DFT results

Calculations on Ti<sub>2</sub>Sc<sub>2</sub>O<sub>7</sub> in Fd-3m with r2SCAN (remark: without LO-TO splitting) yield a maximum zone-center phonon frequency (no LO-TO splitting) of 837 cm^-1.
Calculations on HfSnTe3 in Pnma, #62 with r2SCAN+rVV10 yield a density of 6.88 g/cm^3, a decomposition energy (negative if stable) of 21 meV per atom and an atomisation energy per atom of 4.21 eV/atom.
Calculations on TaSrF<sub>7</sub> in P2<sub>1</sub>/m with r2SCAN yield a static relative permittivity of 8.3.
Experiment gives PdSe2 (distorted pyrite-type orthorhombic, Pbca) a density of 6.77 g/cm³. With r2SCAN, we obtain for PdSe<sub>2</sub> in C2/c a density of 6.96 g/cm^3, a decomposition energy (negative if stable) of -36 meV per atom and an atomisation energy per atom of 3.37 eV/atom.
Calculations on Sn<sub>2</sub>CuSb<sub>3</sub> in P3m1 with r2SCAN+rVV10 yield a median-to-maximum ratio of the plasma frequencies along the three principal axes of 0.93, a flat-surface solar absorptance of 32 %, a daylight transmittance at a film thickness of 10 nm of 24 %, a localised surface plasmon Q factor (−ε<sub>1</sub>/ε<sub>2</sub>) for 1064 nm light of 0.65, a spectral reflectance at 1064 nm of 75 % and a polarised reflectance contrast ΔR at 1064 nm of 3 points.
Measurements on CrPb2O5 (C2/m) find a density of 7.01 g/cm³ (phoenicochroite). Calculations on CrPb<sub>2</sub>O<sub>5</sub> in C2/m with r2SCAN yield a density of 6.97 g/cm^3, a decomposition energy (negative if stable) of -29 meV per atom and an atomisation energy per atom of 4.56 eV/atom.
With r2SCAN, we obtain for PtY<sub>3</sub>O in Cmcm a ΔH<sub>f</sub> of -1.83 eV/atom.
With r2SCAN, we obtain for UPbO<sub>4</sub> in Pbcm a ΔH<sub>f</sub> of -2.67 eV/atom.